DFT results

| Formula | Space group | Method | Result |
|---|---|---|---|
| Fe$_{2}$Ga$_{3}$ | P$\bar{3}$m1, No. 164 | WC | density of states within about 0.2 eV of the Fermi energy 0.595 states/eV per atom; spin polarization near the Fermi level -48.91 %; maximum local spin moment 1.951 μB |
| SrAg$_{2}$PbGe | Imm2, No. 44 | PBEsol | density of states within about 0.2 eV of the Fermi energy 0.304 states/eV per atom; modulus of rigidity (Hill average) 26.13 GPa; E$_{VRH}$ 68.22 GPa; Poisson's ratio (Voigt–Reuss–Hill average) 0.305; longitudinal sound velocity v$_{l}$ (polycrystalline) 3.372 km s⁻¹; polycrystalline transverse sound velocity 1.785 km s⁻¹ |